Relaxed structures from a DFT study of a regular Ga-O bond near the interface of SiO2 on the polar faces of GaN

They can include metastable forms and reference structures, such as a clean host or a free molecule. Learned potentials proposed many of the starting structures, and made any amorphous part.

A reaction's end (FGa79H7N75O73Si33), relaxed in r2SCAN:
268
Lattice="11.4786 0 0 -0.4415 11.4701 0 0.483 -0.349 25.1699" pbc="T T T"
N 2.278 8.847 0.427
N 8.434 7.201 0.504
N 4.567 11.108 0.591
N 9.354 4.18 0.687
N 6.226 4.878 0.736
N 3.2 5.731 0.7
N 0.094 6.478 0.698
N 5.388 8.006 0.674
N 1.858 0.456 0.835
N 0.983 3.465 0.834
N 10.681 9.557 0.813
N 7.692 10.349 0.83
N 10.286 1.187 0.896
N 7.169 1.921 0.886
N 4.082 2.719 0.956
Ga 10.228 7.729 1.244
Ga 4.048 9.342 1.208
Ga 3.689 0.878 1.336
Ga 11.096 4.735 1.347
Ga 7.989 5.429 1.262
Ga 1.855 7.056 1.253
Ga 7.171 8.544 1.319
Ga 0.999 10.084 1.309
Ga 6.731 0.109 1.376
Ga 8.947 2.429 1.426
Ga 2.736 3.993 1.422
Ga 4.972 6.198 1.363
Ga 0.536 1.7 1.49
Ga 5.852 3.181 1.516
Ga 9.426 10.884 1.479
N 8.026 5.483 3.248
N 1.867 7.031 3.235
N 10.218 7.761 3.23
N 4.062 9.305 3.206
N 6.719 0.11 3.334
N 3.647 0.878 3.316
N 11.114 4.712 3.304
N 4.955 6.244 3.304
N 7.157 8.525 3.269
N 0.989 10.056 3.268
N 0.55 1.667 3.408
N 8.916 2.427 3.376
N 5.836 3.18 3.428
N 2.735 3.967 3.353
N 9.383 10.833 3.4
Ga 3.185 5.755 3.94
Ga 0.088 6.509 3.892
Ga 8.473 7.248 3.926
Ga 5.381 8.036 3.916
Ga 2.319 8.8 3.914
Ga 10.706 9.526 3.929
Ga 4.511 11.066 3.947
Ga 1.88 0.364 3.95
Ga 10.252 1.157 4.007
Ga 7.155 1.889 4.004
Ga 4.051 2.668 3.99
Ga 0.97 3.465 3.983
Ga 9.343 4.228 3.952
Ga 6.282 4.983 3.976
Ga 7.601 10.304 3.961
N 1.858 0.357 5.902
N 10.243 1.141 5.949
N 7.133 1.895 5.94
N 4.042 2.672 5.937
N 0.967 3.446 5.912
N 9.337 4.224 5.901
N 6.268 4.978 5.924
N 3.197 5.736 5.887
N 0.093 6.499 5.865
N 8.467 7.254 5.888
N 5.39 8.028 5.889
N 2.321 8.799 5.875
N 10.703 9.531 5.879
N 7.595 10.302 5.916
N 4.51 11.067 5.908
Ga 3.619 0.873 6.541
Ga 0.552 1.655 6.534
Ga 8.901 2.432 6.526
Ga 11.114 4.706 6.52
Ga 1.875 7.01 6.491
Ga 10.233 7.763 6.521
Ga 0.977 10.047 6.537
Ga 9.375 10.797 6.529
Ga 6.714 0.106 6.565
Ga 5.815 3.193 6.561
Ga 2.72 3.967 6.557
Ga 8.018 5.485 6.583
Ga 4.949 6.249 6.569
Ga 7.153 8.525 6.562
Ga 4.079 9.292 6.564
N 1.899 7.005 8.421
N 6.716 0.107 8.522
N 3.602 0.872 8.484
N 0.553 1.647 8.477
N 8.882 2.428 8.451
N 5.796 3.195 8.51
N 2.69 3.973 8.502
N 11.107 4.68 8.464
N 7.997 5.478 8.545
N 4.953 6.243 8.535
N 10.222 7.756 8.478
N 7.163 8.528 8.528
N 4.093 9.292 8.545
N 0.969 10.032 8.503
N 9.39 10.779 8.481
Ga 10.228 1.146 8.999
Ga 0.126 6.483 8.984
Ga 1.844 0.354 9.142
Ga 7.129 1.918 9.126
Ga 4.006 2.681 9.104
Ga 9.337 4.192 9.123
Ga 2.301 8.759 9.107
Ga 4.494 11.117 9.142
Ga 0.944 3.421 9.176
Ga 6.233 4.952 9.238
Ga 3.181 5.735 9.181
Ga 8.47 7.249 9.194
Ga 5.428 7.999 9.199
Ga 10.699 9.504 9.167
Ga 7.628 10.315 9.165
N 0.196 6.479 10.849
N 10.191 1.153 10.876
N 3.941 2.696 10.997
N 1.817 0.322 11.092
N 7.105 1.929 11.061
N 9.326 4.183 11.064
N 3.194 5.735 11.113
N 2.344 8.761 11.073
N 7.692 10.346 11.113
N 4.466 11.142 11.138
N 0.876 3.383 11.201
N 6.195 4.933 11.243
N 8.471 7.238 11.174
N 5.457 8.029 11.225
N 10.736 9.434 11.244
Ga 4.104 9.321 11.461
Ga 8.893 2.386 11.648
Ga 11.082 4.794 11.594
Ga 6.739 0.155 11.71
Ga 0.414 1.519 11.676
Ga 5.704 3.096 11.74
Ga 10.311 7.538 11.657
Ga 1.047 10.005 11.74
Ga 9.495 10.885 11.656
Ga 3.586 0.994 11.796
Ga 2.689 3.953 11.819
Ga 7.99 5.418 11.787
Ga 1.855 6.962 11.77
Ga 4.895 6.238 11.942
Ga 7.246 8.599 11.893
O 10.637 6.021 13.047
O 11.009 0.328 13.159
O 5.121 2.194 13.26
H 2.672 3.978 13.343
H 1.603 7.051 13.278
F 2.733 0.984 13.448
O 8.993 2.014 13.423
O 6.671 -0.176 13.457
O 8.196 5.324 13.582
O 7.438 8.935 13.687
O 1.676 10.059 13.667
H 1.814 11.07 13.711
O 4.832 6.371 13.772
Si 9.883 0.949 14.234
Si 9.624 5.587 14.256
Si 7.137 10.367 14.4
O 8.571 11.126 14.714
Si 5.083 2.519 14.84
O 3.191 8.077 14.84
O 6.152 3.746 14.971
O 10.18 4.274 14.996
Si 2.536 9.512 15.042
Si 3.981 6.663 15.106
O 3.679 10.629 15.091
O 2.83 5.528 15.319
O 9.68 6.858 15.27
O 3.629 2.994 15.378
O 10.636 1.698 15.456
O 1.046 3.508 15.695
O 5.53 1.264 15.769
O 6.228 10.293 15.756
Si 10.954 3.22 15.943
Si 2.552 4.052 15.938
Si 4.886 11.154 16.047
O 7.451 5.902 16.096
Si 6.865 4.376 16.257
O 1.553 9.552 16.29
O 4.832 6.809 16.52
Si 8.607 7.006 16.46
O 8.272 8.587 16.665
O 7.984 3.338 16.773
O 10.559 9.948 16.893
O 5.715 4.504 17.4
O 10.438 3.365 17.493
O 2.673 4.189 17.525
Si 0.542 9.621 17.539
Si 9.075 9.716 17.523
O 4.387 10.863 17.555
O 8.171 11.043 17.735
Si 5.335 6.01 17.877
O 9.205 6.552 17.895
Si 8.916 3.256 18.1
O 0.559 8.193 18.317
O 1.021 10.815 18.537
O 6.671 6.527 18.697
O 8.674 1.885 18.906
Si 2.818 4.932 18.929
O 4.112 5.92 18.923
O 9.429 9.24 19.038
Si 4.981 -0.127 19.092
Si 8.1 0.385 19.064
O 8.451 4.443 19.116
Si 8.204 6.05 19.075
O 6.512 0.354 19.249
O 1.522 5.85 19.242
O 4.066 1.194 19.319
Si 1.036 7.343 19.622
O 3.014 3.72 19.96
O 4.118 10.072 20.038
Si 1.283 -0.077 20.055
O 1.689 1.481 20.227
Si 3.181 2.155 20.29
O 2.292 8.135 20.253
Si 9.517 10.142 20.392
O 8.246 11.13 20.397
O 8.64 6.701 20.478
O 10.791 11.129 20.477
O 11.28 7.157 20.673
Si 2.935 9.44 20.967
O 1.795 10.584 21.073
Si 9.825 7.402 21.329
O 9.577 8.994 21.512
O 3.956 2.221 21.701
O 5.344 0.041 22.324
O 3.264 8.964 22.492
Si 4.823 1.471 22.817
O 9.688 6.764 22.839
O 5.736 8.948 23.39
O 4.914 4.467 23.488
O 11.053 4.571 23.527
O 2.316 5.027 23.541
O 1.134 7.627 23.476
O 6.034 2.227 23.595
O 9.756 2.219 23.601
O 8.352 4.413 23.613
O 6.969 6.555 23.64
O 1.101 1.18 23.712
O 7.769 -0.254 23.789
O 4.264 6.902 23.782
O 8.313 8.629 23.809
Si 2.279 8.696 23.776
O 9.893 10.649 23.818
Ga 5.583 10.685 23.77
O 3.682 1.004 23.944
Ga 0.751 5.885 23.909
Si 8.522 7.044 23.933
O 1.597 10.182 23.865
Si 9.775 3.759 24.032
Ga 6.594 4.001 23.961
Ga 10.836 0.89 24.094
Si 3.764 5.373 24.072
Si 5.725 7.547 24.072
Si 2.284 0.262 24.244
Si 8.426 10.162 24.23
H 7.618 1.54 25.03
H 1.475 3.06 24.98
H 11.111 9.33 24.966
H 4.654 2.398 25.112

A reaction's end (FGa79H7N75O73Si33), relaxed in r2SCAN:
268
Lattice="11.4786 0 0 -0.4415 11.4701 0 0.483 -0.349 25.1699" pbc="T T T"
N 2.321 8.868 0.431
N 8.477 7.221 0.51
N 4.617 11.139 0.602
N 9.404 4.201 0.699
N 6.271 4.901 0.74
N 3.245 5.754 0.716
N 0.137 6.498 0.721
N 5.431 8.036 0.685
N 1.913 0.483 0.847
N 1.034 3.489 0.848
N 10.732 9.585 0.825
N 7.744 10.379 0.845
N 10.338 1.206 0.904
N 7.224 1.945 0.893
N 4.139 2.743 0.963
Ga 4.094 9.372 1.214
Ga 8.038 5.45 1.269
Ga 1.902 7.084 1.263
Ga 10.275 7.757 1.256
Ga 7.221 8.571 1.326
Ga 1.053 10.11 1.318
Ga 6.782 0.136 1.389
Ga 3.744 0.905 1.351
Ga 9.003 2.45 1.438
Ga 2.79 4.015 1.434
Ga 11.145 4.757 1.366
Ga 5.023 6.224 1.368
Ga 0.587 1.724 1.5
Ga 5.909 3.207 1.523
Ga 9.479 10.909 1.498
N 1.93 7.069 3.243
N 10.281 7.798 3.246
N 4.124 9.339 3.216
N 6.789 0.142 3.349
N 3.712 0.909 3.329
N 11.177 4.742 3.323
N 8.094 5.513 3.257
N 5.023 6.276 3.308
N 7.224 8.557 3.28
N 1.052 10.091 3.28
N 0.615 1.697 3.419
N 8.988 2.455 3.389
N 5.909 3.209 3.436
N 2.801 3.998 3.367
N 9.451 10.866 3.42
Ga 3.251 5.795 3.939
Ga 0.153 6.545 3.899
Ga 8.54 7.278 3.939
Ga 5.448 8.071 3.919
Ga 2.382 8.837 3.926
Ga 1.945 0.398 3.964
Ga 10.323 1.189 4.031
Ga 7.232 1.92 4.018
Ga 4.124 2.699 3.994
Ga 1.034 3.493 3.997
Ga 9.406 4.255 3.971
Ga 6.352 5.016 3.981
Ga 10.774 9.562 3.953
Ga 7.673 10.335 3.978
Ga 4.58 11.099 3.959
N 1.937 0.4 5.917
N 4.134 2.71 5.94
N 1.042 3.48 5.928
N 9.411 4.25 5.924
N 6.353 5.018 5.929
N 3.276 5.791 5.882
N 0.17 6.544 5.869
N 8.548 7.287 5.904
N 5.473 8.069 5.892
N 2.395 8.848 5.888
N 10.788 9.578 5.91
N 7.686 10.339 5.937
N 4.594 11.105 5.922
N 10.333 1.178 5.976
N 7.232 1.931 5.957
Ga 3.698 0.912 6.543
Ga 2.808 4.016 6.528
Ga 11.188 4.755 6.52
Ga 1.949 7.059 6.5
Ga 10.313 7.807 6.536
Ga 6.804 0.145 6.572
Ga 0.637 1.688 6.575
Ga 8.998 2.457 6.574
Ga 5.913 3.23 6.558
Ga 8.101 5.519 6.604
Ga 5.033 6.291 6.564
Ga 7.235 8.561 6.574
Ga 4.158 9.326 6.569
Ga 1.063 10.098 6.574
Ga 9.462 10.845 6.571
N 1.977 7.067 8.432
N 6.823 0.151 8.528
N 3.701 0.92 8.487
N 0.664 1.69 8.531
N 9.002 2.44 8.516
N 5.919 3.236 8.507
N 2.803 4.039 8.455
N 11.184 4.745 8.454
N 5.054 6.29 8.527
N 10.309 7.811 8.489
N 7.253 8.566 8.542
N 4.183 9.326 8.545
N 9.489 10.837 8.531
N 8.094 5.51 8.577
N 1.073 10.105 8.551
Ga 4.112 2.745 9.044
Ga 0.207 6.539 9.002
Ga 10.36 1.178 9.116
Ga 1.056 3.513 9.123
Ga 2.394 8.814 9.147
Ga 4.598 11.15 9.111
Ga 1.972 0.414 9.222
Ga 7.229 1.952 9.156
Ga 9.44 4.22 9.152
Ga 6.316 4.996 9.246
Ga 3.277 5.796 9.155
Ga 8.565 7.292 9.209
Ga 5.515 8.039 9.21
Ga 10.803 9.551 9.199
Ga 7.719 10.349 9.178
N 4.057 2.779 10.923
N 0.269 6.548 10.872
N 10.394 1.165 11.039
N 7.203 1.956 11.114
N 1.024 3.548 11.067
N 9.432 4.18 11.101
N 3.296 5.815 11.071
N 2.447 8.824 11.115
N 7.78 10.367 11.131
N 4.595 11.177 11.073
N 8.563 7.27 11.197
N 5.543 8.063 11.237
N 10.848 9.488 11.225
N 2.009 0.418 11.25
N 6.264 4.971 11.266
Ga 4.21 9.377 11.483
Ga 11.189 4.852 11.607
Ga 6.842 0.162 11.73
Ga 3.806 1.066 11.725
Ga 0.645 1.756 11.695
Ga 9.016 2.384 11.72
Ga 5.777 3.126 11.72
Ga 2.797 4.047 11.749
Ga 10.402 7.603 11.673
Ga 9.57 10.862 11.668
Ga 8.076 5.437 11.77
Ga 1.951 7.012 11.775
Ga 7.316 8.617 11.913
Ga 1.155 10.056 11.867
Ga 4.952 6.291 11.975
O 10.68 5.99 13.089
O 4.887 2.009 13.183
H 2.834 4.009 13.27
H 1.705 6.923 13.274
O 8.886 1.724 13.419
O 6.061 11.128 13.411
F 0.641 2.002 13.455
O 10.143 11.202 13.536
O 8.207 5.252 13.558
O 7.43 8.9 13.724
O 1.198 9.756 13.686
O 4.706 6.432 13.796
H 10.855 10.663 13.938
Si 9.631 5.505 14.253
Si 9.589 0.769 14.477
Si 6.89 10.243 14.468
Si 4.897 2.379 14.79
O 5.998 3.592 14.87
O 2.989 8.061 14.942
Si 2.201 9.476 14.936
O 3.339 10.645 14.914
O 10.103 4.138 14.957
Si 3.807 6.661 15.124
O 8.131 11.138 15.072
O 3.445 2.87 15.299
O 2.721 5.437 15.306
O 9.612 6.741 15.305
O 10.43 1.563 15.592
O 5.351 1.119 15.691
O 5.819 10.045 15.681
O 0.915 3.418 15.817
Si 2.43 3.965 15.937
Si 4.548 11.021 15.945
Si 10.824 3.11 15.974
O 7.304 5.804 16.007
Si 6.704 4.283 16.16
O 1.368 9.594 16.299
Si 8.468 6.882 16.43
O 4.661 6.76 16.546
O 8.113 8.46 16.638
O 7.818 3.252 16.707
O 10.36 9.897 16.855
O 5.548 4.425 17.289
O 10.252 3.304 17.501
O 2.662 4.07 17.513
Si 0.352 9.607 17.526
Si 8.885 9.616 17.491
O 4.05 10.806 17.466
O 7.917 10.889 17.713
Si 5.182 5.91 17.855
O 9.042 6.416 17.87
Si 8.72 3.154 18.062
O 0.409 8.172 18.292
O 0.777 10.803 18.549
O 6.525 6.41 18.671
O 8.458 1.763 18.828
Si 2.678 4.837 18.915
Si 4.725 -0.172 18.993
Si 7.861 0.273 19.01
O 4.004 5.78 18.952
O 9.279 9.172 19.007
O 6.269 0.265 19.138
O 8.248 4.319 19.099
O 1.378 5.786 19.115
Si 8.05 5.932 19.062
O 3.851 1.173 19.243
Si 0.908 7.273 19.552
O 2.751 3.642 19.985
O 3.879 10.064 19.984
Si 1.072 -0.167 20.097
O 2.198 7.996 20.204
Si 3.027 2.088 20.307
O 1.564 1.353 20.369
Si 9.315 10.082 20.36
O 8.006 11.026 20.351
O 8.526 6.586 20.455
O 10.557 11.109 20.488
O 11.162 7.099 20.619
Si 2.762 9.336 20.918
O 1.521 10.366 21.061
Si 9.707 7.335 21.278
O 9.405 8.92 21.464
O 3.938 2.182 21.64
O 5.347 0.042 22.323
O 3.212 8.9 22.423
Si 4.834 1.488 22.779
O 9.641 6.743 22.808
O 5.722 8.976 23.401
O 6.06 2.251 23.531
O 4.935 4.483 23.501
O 11.077 4.604 23.534
O 1.111 7.666 23.523
O 9.802 2.236 23.615
O 8.38 4.416 23.631
O 2.342 5.059 23.561
O 1.139 1.195 23.726
O 6.979 6.572 23.654
O 7.808 -0.239 23.794
O 4.287 6.925 23.8
O 8.325 8.643 23.841
Si 2.299 8.705 23.771
Ga 5.617 10.72 23.77
O 9.931 10.656 23.817
O 3.715 1.065 23.945
Ga 0.775 5.909 23.93
Si 8.534 7.056 23.944
O 1.685 10.217 23.867
Si 9.811 3.776 24.043
Ga 6.619 4.01 23.956
Ga 10.876 0.898 24.1
Si 3.793 5.396 24.089
Si 5.746 7.576 24.084
Si 8.465 10.179 24.243
Si 2.337 0.295 24.258
H 7.683 1.562 25.036
H 1.526 3.088 24.994
H 11.158 9.354 24.978
H 4.698 2.414 25.117

A reaction's end (FGa79H7N75O73Si33), relaxed in HSE06:
268
Lattice="11.4786 0 0 -0.4415 11.4701 0 0.483 -0.349 25.1699" pbc="T T T"
N 2.283 8.851 0.438
N 8.437 7.209 0.508
N 4.569 11.113 0.603
N 9.357 4.187 0.694
N 6.226 4.882 0.742
N 3.204 5.734 0.706
N 0.098 6.482 0.708
N 5.39 8.011 0.684
N 1.862 0.459 0.845
N 0.985 3.468 0.842
N 10.685 9.563 0.82
N 7.692 10.352 0.843
N 10.286 1.193 0.904
N 7.17 1.925 0.896
N 4.085 2.721 0.963
Ga 10.232 7.734 1.248
Ga 4.052 9.347 1.215
Ga 3.692 0.882 1.347
Ga 7.99 5.435 1.261
Ga 1.859 7.06 1.258
Ga 7.173 8.547 1.323
Ga 1.002 10.088 1.312
Ga 6.732 0.114 1.383
Ga 8.948 2.435 1.43
Ga 2.739 3.996 1.425
Ga 11.099 4.74 1.353
Ga 4.975 6.202 1.367
Ga 0.537 1.704 1.493
Ga 5.853 3.185 1.52
Ga 9.428 10.889 1.482
N 8.027 5.488 3.248
N 1.869 7.035 3.238
N 10.22 7.765 3.232
N 4.063 9.308 3.21
N 6.72 0.114 3.339
N 3.647 0.882 3.322
N 11.115 4.717 3.307
N 4.956 6.248 3.306
N 7.158 8.528 3.272
N 0.991 10.059 3.271
N 0.551 1.671 3.41
N 8.917 2.433 3.379
N 5.836 3.185 3.43
N 2.736 3.971 3.355
N 9.384 10.837 3.402
Ga 3.186 5.759 3.94
Ga 0.09 6.513 3.892
Ga 8.475 7.252 3.926
Ga 5.383 8.04 3.916
Ga 2.32 8.803 3.915
Ga 10.707 9.53 3.928
Ga 4.512 11.07 3.949
Ga 1.88 0.368 3.95
Ga 10.252 1.162 4.005
Ga 7.156 1.894 4.003
Ga 4.051 2.672 3.99
Ga 0.971 3.469 3.982
Ga 9.344 4.233 3.951
Ga 6.284 4.988 3.975
Ga 7.602 10.307 3.96
N 1.858 0.36 5.9
N 10.242 1.145 5.946
N 7.133 1.899 5.937
N 4.041 2.677 5.935
N 0.967 3.45 5.909
N 9.336 4.229 5.899
N 6.268 4.983 5.921
N 3.196 5.74 5.886
N 0.093 6.504 5.863
N 8.468 7.258 5.886
N 5.39 8.031 5.888
N 2.321 8.802 5.874
N 10.703 9.534 5.877
N 7.595 10.305 5.913
N 4.509 11.07 5.908
Ga 3.617 0.877 6.535
Ga 0.551 1.659 6.528
Ga 8.9 2.437 6.519
Ga 11.113 4.711 6.515
Ga 1.874 7.013 6.488
Ga 10.232 7.767 6.518
Ga 0.976 10.05 6.531
Ga 9.375 10.801 6.522
Ga 6.715 0.11 6.557
Ga 5.815 3.197 6.555
Ga 2.719 3.97 6.553
Ga 8.017 5.489 6.578
Ga 4.948 6.252 6.565
Ga 7.153 8.528 6.556
Ga 4.079 9.295 6.559
N 8.88 2.433 8.443
N 1.895 7.008 8.417
N 6.716 0.112 8.511
N 3.599 0.876 8.476
N 0.551 1.651 8.469
N 5.794 3.201 8.503
N 2.688 3.976 8.496
N 11.105 4.685 8.457
N 7.995 5.483 8.538
N 4.952 6.246 8.528
N 10.22 7.76 8.473
N 7.162 8.531 8.521
N 4.091 9.293 8.539
N 0.966 10.035 8.494
N 9.389 10.782 8.473
Ga 10.225 1.149 8.984
Ga 0.123 6.486 8.978
Ga 1.84 0.357 9.128
Ga 7.127 1.923 9.113
Ga 4.005 2.685 9.094
Ga 9.335 4.197 9.112
Ga 2.297 8.762 9.096
Ga 4.494 11.121 9.124
Ga 0.941 3.425 9.167
Ga 6.231 4.956 9.232
Ga 3.18 5.738 9.173
Ga 8.468 7.253 9.186
Ga 5.428 7.999 9.189
Ga 10.697 9.508 9.158
Ga 7.626 10.319 9.152
N 0.189 6.481 10.843
N 10.185 1.156 10.859
N 7.101 1.934 11.046
N 3.94 2.695 10.987
N 1.808 0.323 11.079
N 9.322 4.189 11.052
N 3.192 5.737 11.104
N 2.34 8.766 11.061
N 7.69 10.351 11.098
N 4.464 11.141 11.113
N 0.867 3.386 11.188
N 6.194 4.939 11.235
N 8.468 7.244 11.165
N 5.453 8.032 11.212
N 10.733 9.438 11.233
Ga 4.101 9.323 11.431
Ga 8.889 2.39 11.628
Ga 11.075 4.799 11.584
Ga 10.306 7.543 11.645
Ga 9.492 10.89 11.639
Ga 6.735 0.159 11.689
Ga 0.405 1.523 11.652
Ga 5.703 3.102 11.729
Ga 1.042 10.006 11.732
Ga 3.579 0.986 11.758
Ga 2.684 3.953 11.802
Ga 7.99 5.424 11.78
Ga 1.852 6.966 11.753
Ga 4.892 6.242 11.935
Ga 7.241 8.607 11.877
O 10.628 6.027 13.039
O 10.999 0.338 13.135
O 5.133 2.233 13.259
H 2.653 3.974 13.332
H 1.597 7.061 13.266
O 6.656 -0.172 13.433
F 2.785 0.947 13.427
O 9.002 2.029 13.401
O 8.2 5.325 13.574
O 7.43 8.954 13.666
O 1.692 10.048 13.664
H 1.861 11.05 13.7
O 4.812 6.386 13.765
Si 9.879 0.961 14.211
Si 9.622 5.59 14.252
Si 7.127 10.382 14.376
O 8.56 11.143 14.682
Si 5.075 2.525 14.839
O 3.169 8.059 14.868
O 6.141 3.746 15.001
O 10.186 4.284 14.998
Si 3.971 6.652 15.108
Si 2.522 9.496 15.053
O 3.669 10.602 15.123
O 2.825 5.514 15.309
O 9.665 6.854 15.273
O 10.631 1.704 15.435
O 3.618 2.989 15.376
O 1.04 3.501 15.704
O 6.229 10.306 15.736
O 5.507 1.258 15.753
Si 10.949 3.218 15.939
Si 2.545 4.046 15.938
Si 4.884 11.151 16.047
O 7.447 5.888 16.108
Si 6.861 4.367 16.281
O 1.519 9.542 16.281
O 4.826 6.78 16.522
Si 8.6 6.995 16.468
O 8.262 8.572 16.683
O 7.981 3.329 16.787
O 10.539 9.934 16.905
O 5.722 4.493 17.429
O 10.432 3.349 17.489
O 2.672 4.198 17.52
Si 0.524 9.612 17.54
Si 9.06 9.703 17.537
O 4.417 10.866 17.565
O 8.157 11.028 17.753
Si 5.334 5.999 17.886
O 9.199 6.537 17.898
Si 8.917 3.246 18.107
O 0.556 8.189 18.324
O 1.005 10.81 18.528
O 6.669 6.516 18.706
O 8.675 1.875 18.911
Si 2.815 4.927 18.93
O 4.11 5.911 18.931
O 9.421 9.235 19.049
Si 4.99 -0.132 19.103
Si 8.1 0.378 19.079
O 8.457 4.433 19.123
Si 8.202 6.037 19.079
O 1.521 5.844 19.246
O 6.516 0.35 19.281
O 4.071 1.185 19.324
Si 1.035 7.335 19.625
O 3.006 3.706 19.95
Si 1.281 -0.088 20.047
O 4.117 10.067 20.042
O 1.695 1.465 20.226
O 2.296 8.122 20.249
Si 3.182 2.146 20.288
Si 9.518 10.138 20.397
O 8.254 11.13 20.408
O 8.643 6.692 20.477
O 10.793 11.121 20.475
O 11.28 7.153 20.677
Si 2.933 9.427 20.962
O 1.787 10.562 21.056
Si 9.822 7.398 21.328
O 9.578 8.989 21.513
O 3.954 2.22 21.698
O 5.343 0.055 22.347
O 3.258 8.956 22.488
Si 4.816 1.483 22.825
O 9.675 6.772 22.84
O 5.729 8.956 23.41
O 4.926 4.501 23.485
O 11.05 4.59 23.54
O 1.143 7.632 23.498
O 6.017 2.248 23.602
O 9.769 2.235 23.609
O 8.354 4.421 23.629
O 2.326 5.035 23.551
O 1.101 1.174 23.733
O 6.968 6.566 23.65
O 7.768 -0.249 23.814
O 4.261 6.919 23.802
O 8.307 8.637 23.82
Si 2.291 8.697 23.785
Ga 5.584 10.693 23.784
O 9.886 10.655 23.84
Ga 0.762 5.888 23.92
Si 8.52 7.053 23.939
O 1.623 10.187 23.875
O 3.677 1.021 23.952
Si 9.779 3.771 24.041
Ga 6.595 4.013 23.965
Ga 10.834 0.895 24.102
Si 3.771 5.386 24.08
Si 5.727 7.556 24.085
Si 8.422 10.166 24.248
Si 2.291 0.266 24.258
H 7.62 1.542 25.042
H 1.477 3.061 24.99
H 11.114 9.337 24.975
H 4.657 2.391 25.12
